DFT results

(11$\bar{2}$0) 4H-SiC with a nitrided SiO$_2$ dielectric, Si atom (bonded to 1 H at 1.79 Å and 3 C at 1.83 to 1.86 Å; bonded to the added H; 3.9 Å into the 4H-SiC from the interface) at interstitial H (charge +1; 3.3 Å into the 4H-SiC from the interface) in a stack by HSE06 ΔSCF (remark: atoms' shifts narrowly missed their lab check; one small model of the interface; the frozen core made Si's shifts 12% too large in test molecules) => Si 2p core-level shift (CLS) referenced to the average binding energy inside the 4H-SiC with the defect absent 1.20 eV
SiF4 adsorbed on aminated monoclinic HfO2(001), with 3.8 bridging NH2 and 3.8 bridging OH per nm², coverage 0.95 per nm², intact by RPBE-D3//r2SCAN+rVV10 (remark: not checked against measurements; the surface is metastable, as it has a lower form) => adsorption energy (negative if bound) -0.70 eV
amorphous In-Ga-O with In:Ga = 1:2, O atom (bonded to 1 In and 2 Ga; 1.67 Å from the defect) at interstitial H (charge -1; as a hydroxyl; nearest metals Ga at 2.4 Å, In at 2.6 Å, Ga at 2.7 Å, Ga at 2.8 Å and Ga at 3.1 Å) by LAK on r2SCAN geometries (remark: such values missed their lab check; a learned potential made the glass; metals trap two of the electrons, and in HSE06 such forms are almost never as stable as charge +1; includes a lasting rearrangement of the glass) => C_Q (e²qQ/h) of ¹⁷O -3.64 MHz
Si$_{40}$C$_{44}$H$_{60}$ model of a-SiC:H at 42 at% H, reaction Si-H + HBr → Si-Br + H2 of one molecule with one Si-H bond, at one 1.49 Å bond picked as typical, with the attacked Si bonded to 2 H and 2 C, and the leaving H to 1 Si, with the molecule beside it, before it reacts by r2SCAN+rVV10 (remark: the glass is a bond-switching model) => interatomic distance from the attacked Si center to the leaving-group H 1.51 angstrom, Si(attacked)–Br(molecule) distance 3.90 angstrom, r(Br_mol···H_transferred) 1.44 angstrom, distance between the leaving H and the transferred H 1.75 angstrom
gaseous LaCl2(py), name: dichloro(pyridine)lanthanum by ωB97M-V//ωB97X-D3(BJ) (remark: not checked against measurements) => adiabatic ionisation energy to the rearranged cation 5.38 eV
cubic aluminum arsenide, C at the As position complexed with O at the As position, charge 0, Cs symmetry, local vibrational mode: the 8th highest of 12 found about its light atoms, in a phonon gap by r2SCAN meta-GGA (remark: its lab check passed, but had no case like this; further local modes may be missing) => harmonic wavenumber 263 cm-1, ω$_{harm}$ (¹²C → ¹³C at the defect's C) 262 cm-1
lone Zr ad-atom on Ag(111) by RPBE (remark: the same calculation in r2SCAN+rVV10 missed its lab check on barriers) => E$_d$ (hopping, easiest direction) 0.022 eV
amorphous 1:3:2 indium-gallium-zinc oxide, 36 Ga atoms, quenched, defect-free, sample ID 8 by LAK on r2SCAN geometries (remark: such values missed their lab check; a learned potential made the glass) => average magnitude of the ⁷¹Ga quadrupole coupling constant C_Q over all Ga atoms 16.2 MHz, site-averaged magnitude of the ⁷¹Ga NMR quadrupolar coupling C_Q (29 sites with 4 O in the first coordination shell) 17.0 MHz, site-averaged magnitude of the ⁷¹Ga NMR quadrupolar coupling C_Q (7 sites with 5 O in the first coordination shell) 12.9 MHz